Computed values

When Sn3O4 (Pbcn) is calculated with r2SCAN+rVV10, the modulus of elasticity in shear is 34 GPa and the Young's modulus E is 80 GPa.

When Sc4Se3SCl4 (Pm) is calculated with r2SCAN+D4, the modulus of elasticity in shear is 14 GPa and the Young's modulus E is 35 GPa.

When Pd4Cu5Zn (R3m) is calculated with r²SCAN, the modulus of elasticity in shear is 47 GPa and the Young's modulus E is 130 GPa.

We ran r²SCAN on Co3Ni2Pt (C2/m) and found that its modulus of elasticity in shear is 91 GPa and its Young's modulus E is 240 GPa.

We ran r²SCAN on PbBe4TiO7 (P63mc) and found that its modulus of elasticity in shear is 129 GPa and its Young's modulus E is 321 GPa.

We ran r²SCAN on Ir5Pd2 (R-3m) and found that its modulus of elasticity in shear is 149 GPa and its Young's modulus E is 385 GPa.

When C14 Laves phase ScTc2 (P63/mmc) is calculated with r²SCAN, the modulus of elasticity in shear is 33 GPa and the Young's modulus E is 93 GPa.

We ran r2SCAN+rVV10 on MnW4(NO)(N3)23 (P1) and found that its modulus of elasticity in shear is 7 GPa and its Young's modulus E is 18 GPa.

We ran r2SCAN+rVV10 on Pt4AlTe4Br3 (P-3m1) and found that its modulus of elasticity in shear is 7 GPa and its Young's modulus E is 19 GPa.

We ran r²SCAN on CrNb2O3 (P4/mmm) and found that its modulus of elasticity in shear is 140 GPa and its Young's modulus E is 352 GPa.

We ran r²SCAN on Au (Fm-3m) and found that its modulus of elasticity in shear is 18 GPa and its Young's modulus E is 52 GPa. Measurements on Au (Fm-3m) find a shear modulus of 28 GPa (fcc, polycrystal) and a Young's modulus of 81 GPa (hard).

When ZnCr2O4 (Fd-3m) is calculated with r2SCAN+U, the modulus of elasticity in shear is 79 GPa and the Young's modulus E is 209 GPa.

When Ba4O(O2)3 (I4/mmm) is calculated with r²SCAN, the modulus of elasticity in shear is 38 GPa and the Young's modulus E is 97 GPa.

We ran r2SCAN+rVV10 on orthorhombic GeS (Pnma) and found that its modulus of elasticity in shear is 26 GPa and its Young's modulus E is 61 GPa.

We ran r²SCAN on MnIrSn (F-43m) and found that its modulus of elasticity in shear is 46 GPa and its Young's modulus E is 124 GPa.

We ran r2SCAN+rVV10 on CuAlP4 (P41) and found that its modulus of elasticity in shear is 51 GPa and its Young's modulus E is 128 GPa.

When B3C26N3 (R3m) is calculated with r2SCAN+D4, the modulus of elasticity in shear is 114 GPa and the Young's modulus E is 276 GPa.

When Na2LiAl2(PO4)3 (I41/acd) is calculated with r²SCAN, the modulus of elasticity in shear is 86 GPa and the Young's modulus E is 213 GPa.

When Cs2Mg2Mo3O12 (P213) is calculated with r²SCAN, the modulus of elasticity in shear is 30 GPa and the Young's modulus E is 73 GPa.

We ran r2SCAN+rVV10 on Li16V3S11 (R-3m) and found that its modulus of elasticity in shear is 41 GPa and its Young's modulus E is 99 GPa.

We ran r2SCAN+rVV10 on CsBa2AgHg2Te2Se2F2 (Cm) and found that its modulus of elasticity in shear is 14 GPa and its Young's modulus E is 37 GPa.

When KLa2Au4 (I4/mmm) is calculated with r²SCAN, the modulus of elasticity in shear is 15 GPa and the Young's modulus E is 38 GPa.

When Ti2GeO6 (I4/m) is calculated with r²SCAN, the modulus of elasticity in shear is 70 GPa and the Young's modulus E is 185 GPa.

When TlGaI4 (P21/c) is calculated with r2SCAN+rVV10, the modulus of elasticity in shear is 5 GPa and the Young's modulus E is 13 GPa.